First-principles data

formula  symmetry  system  lab value  method  remark  result
tetragonal AgCu<sub>2</sub>InBi<sub>2</sub>  P-4m2, No. 115  -  -  DFT (r2SCAN)  -  energy of formation 0.11 eV per atom
orthorhombic NiPtGe<sub>4</sub>  P2<sub>1</sub>2<sub>1</sub>2, No. 18  2/2 superlattice  -  SG4  -  density of states within about 0.4 eV of the Fermi level 0.369 states/eV per atom
HoOH  F-43m  -  -  DFT (r2SCAN)  -  volume 12.1 Å³ per atom
hexagonal TiCuAu  P6/mmm, No. 191  1/1 superlattice  -  SCAN+rVV10  -  density of states within about 0.4 eV of the Fermi level 0.646 states/eV per atom
rhombohedral KGdS<sub>2</sub>  R-3m, No. 166  -  -  TPSSh  -  largest spin moment on one atom 6.749 μB
orthorhombic La<sub>2</sub>Y<sub>2</sub>GePTe<sub>2</sub>  Cmmm, No. 65  1/1 superlattice  -  hybrid DFT (HSE06)  -  energy of formation -1.50 eV per atom
hexagonal LaCmBr<sub>3</sub>Cl<sub>3</sub>  P-6, No. 174  1/1 superlattice  -  DFT (r2SCAN)  -  net moment 0.88 μB per atom
B2 CoFe  -  -  CoFe (phase not stated): band gap 0 eV (metallic, no gap)  OFR2  -  calculated band gap 0.00 eV
tetragonal CuRuAl<sub>2</sub>  P4/mmm, No. 123  3/3 superlattice  -  DFT (PBEsol)  -  calculated band gap 0.00 eV
TaFeNi2  P4/mmm  -  -  DFT (PBEsol)  -  net moment 0.20 μB per atom
orthorhombic NbNiPd  Pmmn, No. 59  2/2 superlattice  -  DFT (r2SCAN)  -  density 9.986 g/cm³; mean distance to the nearest neighbour 2.644 Å; lattice constant a 3.713 Å; lattice constant b 8.208 Å; lattice constant c 5.630 Å; mean distance from Pd to its 12 nearest neighbours 2.753 Å
monoclinic Co<sub>2</sub>Zn<sub>2</sub>SnGe  Cm, No. 8  2/2 superlattice  -  rMS-RPBEl  doubtful: it includes the strain energy of another functional's geometry  energy of formation -0.05 eV per atom
hexagonal HfZrCN  P-6m2, No. 187  2/2 superlattice  -  vdW-DF  doubtful: it includes the strain energy of another functional's geometry  energy of formation -1.48 eV per atom
trigonal Cs<sub>2</sub>MoI<sub>3</sub>Br<sub>3</sub>  P3m1, No. 156  1/1 superlattice  -  PET-OMat-S (machine-learned potential)  -  bulk modulus 6 GPa
tetragonal HfGeO<sub>4</sub>  I4<sub>1</sub>/amd, No. 141  -  -  HSE06+BSE  -  refractive index at 589 nm with excitons 2.052
orthorhombic IrRhGe<sub>2</sub>  Pmc2<sub>1</sub>, No. 26  1/1 superlattice  -  DFT (r2SCAN)  -  mean distance from Rh to its 10 nearest neighbours 2.710 Å
tetragonal VCrPt<sub>2</sub>  P4/mmm, No. 123  1/1 superlattice  -  TM  -  energy of formation -0.33 eV per atom
A15 Ta<sub>3</sub>Ge  Pm-3n, No. 223  -  -  SCAN+rVV10  -  density of states within about 0.4 eV of the Fermi level 0.915 states/eV per atom
orthorhombic Co<sub>3</sub>Cu  Imm2, No. 44  -  -  EAM (force field)  -  bulk modulus 172 GPa
hexagonal Zr<sub>6</sub>GeBi<sub>2</sub>  P-6, No. 174  -  -  PET-MAD-S 1.6 (machine-learned potential)  -  elastic constant C44 57.33 GPa; Poisson's ratio (Hill average) 0.326; longitudinal speed of sound in a polycrystal 4.374 km/s; transverse speed of sound in a polycrystal 2.224 km/s; elastic Debye temperature 261.0 K
orthorhombic CsRb<sub>3</sub>Pt<sub>2</sub>Sb<sub>4</sub>  Amm2, No. 38  -  -  DFT (r2SCAN)  -  volume 37.2 Å³ per atom
CsRbC2N2  Pm  1 + 1 superlattice  -  mTASK  -  median energy of the optical transitions 14.52 eV
LaAuCuGaSn  P4/nmm  1 + 1 superlattice  -  MS-B86bl  -  density of states within about 0.4 eV of the Fermi level 0.466 states/eV per atom
V3Mo3Sn2  R32  1 + 1 superlattice  -  PET-MAD-S 1.6 (machine-learned potential)  -  volume 15.7 Å³ per atom